Calculated properties

1. MgInMoF6 in P-31c, trigonal: r2SCAN+U magnitude of CQ(In) 49.6 MHz, highest-frequency In NQR line 8.26 MHz, principal component of the electric field gradient at the molybdenum site 2.97 ×10²¹ V/m², (Vxx − Vyy)/Vzz at the Mo site 0.00, magnitude of CQ(Mo) 1.58 MHz, highest-frequency Mo NQR line 0.473 MHz
2. Pd2Pt6In in P42/mnm, tetragonal: DFT-r2SCAN orbital-resolved DOS at EF for Pd 4d (eV⁻¹ per Pd atom) 0.92, orbital-resolved DOS at EF for Pt 5d (eV⁻¹ per Pt atom) 1.04, orbital-resolved DOS at EF for In 5s (eV⁻¹ per In atom) 0.075, orbital-resolved DOS at EF for In 5p (eV⁻¹ per In atom) 0.14
3. Ta4W3Al in Pmmm, orthorhombic: DFT-r2SCAN shortest Ta–W distance 2.75 angstrom, shortest Ta–Al distance 2.79 angstrom
4. Ra3CaSn2O6 in P-3m1: DFT-r2SCAN in-plane (ab) electron effective mass 0.48 mₑ, electron effective mass me* along the c direction 1.7 mₑ
5. ScCrPt4Ga2 in P4/mmm: DFT-r2SCAN magnitude of CQ(Cr) 10.6 MHz, highest-frequency Cr NQR line 5.28 MHz
6. SrLa3Ni in Pm-3m, cubic: DFT-r2SCAN interband ε2 at 0.5 eV 47, interband ε2 at 0.75 eV 38, interband ε2 at 1 eV 37, interband ε2 at 1.25 eV 26, interband ε2 at 1.5 eV 19, interband ε2 at 2 eV 13
7. CaHgBr2 in R-3m, rhombohedral: r2SCAN+rVV10 V/N 34.3 Å³ per atom
8. Ba10YBi9O30 in P-1, triclinic: DFT-r2SCAN energy separation ΔE to the next valence band 0.01 eV
9. scandium(III) telluride in R-3, rhombohedral: r2SCAN+rVV10 me* 1.00 mₑ
10. Er2(SeO3)3 in P-1: DFT-r2SCAN conduction-band density-of-states effective mass 2.0 mₑ, 300 K effective density of conduction-band states NC 7.3e+19 cm⁻³, splitting between the lowest and second-lowest conduction bands 0.20 eV, hole effective mass 3.6 mₑ, DOS effective mass m*_DOS (holes) 4.9 mₑ, VB effective density of states at 300 K 2.7e+20 cm⁻³
11. ε-VO(PO4) in Cc: r2SCAN shifted to the HSE06 gap principal refractive index at 589 nm (axis inclined 25° to c) 2.10, refractive index at 589 nm for light polarized at 52° to a 2.16, refractive index at 589 nm for light polarized along b 2.17
12. Tl2TiTe3O12 in C2, monoclinic: DFT-r2SCAN hole mass 19° off the a-axis 2.1 mₑ, hole eff. mass (b direction) 4.6 mₑ, hole effective mass at 19° from the normal to the ab plane 4.6 mₑ